## tetragonal Ga1 Os4 Sn1 W2 [P4/mmm, tetragonal]
r2SCAN meta-GGA results
remark: doubtful: it includes the strain energy of another functional's geometry
mixing energy relative to WOs2Ga and WOs2Sn in the P4/mmm structure: 22.46 meV atom⁻¹